DFT results

Na2NpSe3 in C2/m by r2SCAN+rVV10 → average QTAIM atomic volume of Na 9.6 Å³, average QTAIM atomic volume of Np 20.2 Å³, average QTAIM atomic volume of Se 38.2 Å³
Cs4ZnGe2O7 in P-1, No. 2 by DFT (r2SCAN) → cell volume per atom 22.3 Å³/atom
NbNi12Sb3 in P4/mmm, No. 123 by DFT (r2SCAN) (remark: metallic, and in good metals electrons carry most of the heat) → K/G 2.47, vl 5.52 km/s, shear wave velocity 2.83 km/s, Debye velocity 3.17 km/s, characteristic Debye temperature Θ 407 K, κ_min 1.2 W m⁻¹ K⁻¹
YSc2B6 in P6/mmm, No. 191 by DFT (r2SCAN) → bandwidth of hyperbolic dispersion 0.00 eV, average imaginary part of the interband relative permittivity (800–2500 nm) 1.6
CaNi5 in P6/mmm, No. 191 by DFT (r2SCAN) → imaginary part of the interband dielectric function at 0.5 eV 53, imaginary part of the interband dielectric function at 0.75 eV 40, imaginary part of the interband dielectric function at 1 eV 42, imaginary part of the interband dielectric function at 1.25 eV 28, imaginary part of the interband dielectric function at 1.5 eV 26, imaginary part of the interband dielectric function at 2 eV 19
CoPtSnO6 in P42nm by r2SCAN+U → cell volume per atom 11.0 Å³/atom
GaCrRhO6 in P42nm, No. 102 by DFT (r2SCAN) → density of states at the Fermi level 0.28 per eV per atom
Zn3Sb4O6F6 in I-43m, No. 217 by DFT (r2SCAN) → compression modulus 81 GPa
Ba3Au2 in R-3c, No. 167 by DFT (r2SCAN) → visible transmittance T_vis at a film thickness of 10 nm 57 %, bandwidth of hyperbolic dispersion 0.00 eV, average imaginary part of the interband relative permittivity (800–2500 nm) 26
C19H15NO5 in P-1, No. 2 by r2SCAN+rVV10 → EFG Vzz (N) -6.73 ×10²¹ V/m², quadrupole asymmetry parameter for nitrogen 0.04, magnitude of the N quadrupole coupling constant 3.33 MHz, maximum nitrogen nuclear quadrupole resonance (NQR) frequency 2.53 MHz
Rb3CeSc3Se8 in R-3m, No. 166 by r2SCAN+rVV10 shifted to the HSE06 gap → long-wavelength refractive index 2.40, optical permittivity ε_opt 5.74, refractive index n (λ = 589 nm) 2.69, long-wavelength birefringence 0.256, refractive-index anisotropy at 589 nm 0.480, direct absorption onset at α = 1 μm⁻¹ 2.34 eV
Sr2Rh3AgSn4 in P-4m2 by DFT (r2SCAN) → crystal density 7.72 g/cm^3